Calculated properties

| crystal | space group | system | theory | energy of oxygen adsorption with the revised Perdew–Burke–Ernzerhof (RPBE) functional [eV] |
|---|---|---|---|---|
| MoNi$_8$(3 0 1) | I4/mmm, no. 139 | slab: large | RPBE | -0.596 |